PBEsol gives double perovskite barium magnesium tungstate an isotropic shear modulus μ (Hill approximation) of 81.88 GPa, a Hill-averaged Young's modulus of 204.6 GPa, a Poisson's ratio from the Hill-averaged bulk and shear moduli of 0.249, a polycrystalline P-wave velocity of 5.792 km/s and an isotropic aggregate V$_{S}$ of 3.347 km/s.

HSE06 gives NaHg$_{2}$InS$_{4}$ (Cm, #8) (same cell size and shape as AgHg$_{2}$InS$_{4}$) a calculated electronic band gap of 1.5 eV.

PBEsol+DMFT predicts that Co$_{3}$Ag$_{2}$Cu$_{2}$ (Cm, #8) (5 GPa) has a largest paramagnetic-state d-shell local moment at long times of 1.156 μB, a largest instantaneous d-shell moment m$_{inst}$ of 1.677 μB and a mass enhancement factor of 3.102.

CHGNet 0.3.0 (machine-learned potential) predicts that CdAg$_{3}$ (P6$_{3}$/mmc, #194) (+1.5% (0001) biaxial strain) has a V/N of 19 Å^3/atom.